Calculated properties

crystal; space group; functional; energy change from FM to the most stable non-FM ordering [meV per magnetic atom]
Ba₂TaMoO₆; P4/mmm, #123; DFT-r2SCAN; -357
RbMnO₂; C2/m, #12; r²SCAN+U+rVV10; -38.2
Mn(HCO₃)₂; C2/c, #15; r²SCAN+U+rVV10; -3.8
RbTi(CO₃)₂; R3̄m, #166; r²SCAN+rVV10; -5
BaMnSb2; I4/mmm; DFT-r2SCAN; -308.3
Fe₂Ni₂ZnB₄; Immm, #71; DFT-r2SCAN; 7
Zn₄MnN₄F; I4̄, #82; r²SCAN+rVV10; 2
Mn₃Ni₄Be₂Tl; I4/mmm, #139; r²SCAN+rVV10; -157